First-principles data

According to r²SCAN+rVV10, a (0001)-oriented surface of Sc2Te3 in R-3m has a VBM depth below vacuum of 5.64 eV.

According to r²SCAN+U+rVV10, a (001)-oriented surface of Cu15O16 in P-1 has a VBM depth below vacuum of 6.65 eV.

According to r2SCAN, a (102)-oriented surface of AgAlTe4Zn2 in I-42m has a VBM depth below vacuum of 5.44 eV.

At the r2SCAN level, a (110)-oriented surface of Ce2O7Rh2 in Fd-3m shows a VBM depth below vacuum of 3.85 eV.

At the r2SCAN level, a (010)-oriented surface of Cu2GeO3 in Cc shows a VBM depth below vacuum of 5.03 eV.

At the r²SCAN+rVV10 level, a (010)-oriented surface of InN3SnZn in Cc shows a VBM depth below vacuum of 5.36 eV.

According to r²SCAN+U, the (001) surface of KCu3O4 in P4/mmm has a VBM depth below vacuum of 4.01 eV.

At the r2SCAN level, a (10-14)-oriented surface of N2NaNb in R-3m shows a VBM depth below vacuum of 4.15 eV.